First-principles data

Al$_3$PN$_2$ (P3m1, No. 156) by TPSS -> enthalpy of formation -0.9 eV/atom
Al$_2$InScN$_4$ (R3m, No. 160) by PBEsol -> enthalpy of formation -1.1 eV/atom